First-principles data

Crystal & Space group & Case & Theory & Remark & Substitution energy [eV] \\
\hline
ilmenite lithium niobate & - & Zn at the Li position (Zn$_{\mathrm{Li}}$), site fraction 1/8 & PET-OMat-S (machine-learned potential) & - & 1.78 \\
1T-platinum diselenide & - & Cr at the Pt position (Cr$_{\mathrm{Pt}}$), site fraction 1/9 & PET-OMat-S (machine-learned potential) & doubtful: it includes the strain energy of another functional's geometry & 0.12 \\
trigonal V$_2$N$_3$ & P$\bar{3}$m1 & Mo at the vanadium position (Mo$_{\mathrm{V}}$), site fraction 1/14 & DFT-LDA & doubtful: it includes the strain energy of another functional's geometry & 1.07 \\
anatase-type zirconium dioxide & - & La at the Zr position (La$_{\mathrm{Zr}}$), site fraction 1/18 & DFT (PBEsol) & - & 3.77 \\
tetragonal Al$_2$NiNb & I$\bar{4}$m2 & Zn at the Al position (Zn$_{\mathrm{Al}}$) (site 1 of 2), site fraction 1/18 & r2SCAN meta-GGA & doubtful: it includes the strain energy of another functional's geometry & 0.66 \\
hexagonal WHfN$_2$ & P$\bar{6}$m2 & P at the N position (P$_{\mathrm{N}}$), site fraction 1/18 & DFT (PBE) & - & 2.34 \\
Al4P2AsSb & P-42m & Se substituting for P, 1 in 8 & RPBE+D3 & doubtful: it includes the strain energy of another functional's geometry & 0.36 \\
trigonal In$_2$AsSb & P3m1 & Bi at the Sb position (Bi$_{\mathrm{Sb}}$) (site 1 of 3), site fraction 1/9 & PET-OMat-S (machine-learned potential) & - & 0.36 \\
monoclinic In$_3$AsSb$_2$ & Cm & Se at the As position (Se$_{\mathrm{As}}$), site fraction 1/5 & AM05 & doubtful: it includes the strain energy of another functional's geometry & -0.37 \\
GeSi4C4Sn & Cm & In substituting for Si (site 1 of 4), 1 in 12 & SevenNet-l3i5 (machine-learned potential) & - & 1.46 \\
omega-phase titanium & - & substitutional Ta impurity (Ta$_{\mathrm{Ti}}$) (11-fold site), site fraction 1/36 & DFT-LDA & - & 0.31 \\
platinum & - & substitutional Zn impurity (Zn$_{\mathrm{Pt}}$), site fraction 1/27 & DFT-LDA & doubtful: it includes the strain energy of another functional's geometry & -1.41 \\
trigonal calcium nitride chloride & P$\bar{3}$m1 & C at the N position (C$_{\mathrm{N}}$), site fraction 1/9 & DFT (PBE) & - & 3.71 \\
tetragonal CdTeMoO$_6$ & P$\bar{4}$2$_1$m & Zn at the Cd position (Zn$_{\mathrm{Cd}}$), site fraction 1/4 & DFT-LDA & doubtful: it includes the strain energy of another functional's geometry & -0.54 \\
hexagonal V$_2$Ti$_3$Si$_3$ & P6$_3$/mcm & Mo at the vanadium position (Mo$_{\mathrm{V}}$), site fraction 1/8 & PET-OMat-S (machine-learned potential) & - & 0.27 \\
rhombohedral magnesium germanium nitride & R$\bar{3}$m & C at the N position (C$_{\mathrm{N}}$), site fraction 1/14 & DFT (PBEsol) & - & 3.83 \\